Ca3Co2Cu2As4 in P-3m1 by r²SCAN -> field gradient Vzz (Co) -0.86 ×10²¹ V/m², field gradient's asymmetry (Co) 0.33, quadrupole coupling size (Co) 8.75 MHz, highest NQR line (Co) 1.85 MHz, field gradient Vzz (Cu) 8.60 ×10²¹ V/m², field gradient's asymmetry (Cu) 0.00